- 4H-SiC (P63mc), Ca on Si's site, 4H polytype, charge +1, spin 3/2, on the quasi-cubic site of Si, about Cs symmetry, nucleus: C with 3 Si at 1.83 to 1.85 Å and 1 Ca at 2.24 Å, 3.65 Å from the atom with the most spin, mean of 2 alike: HSE06 hybrid DFT (remark: a state with opposed spins is lower; the ground state is unsure) principal ¹³C hyperfine value (smallest in size) -0.70 MHz, principal ¹³C hyperfine value (middle in size) -0.74 MHz, principal ¹³C hyperfine value (largest in size) 40.9 MHz, core-polarization part of the isotropic ¹³C hyperfine coupling -16.0 MHz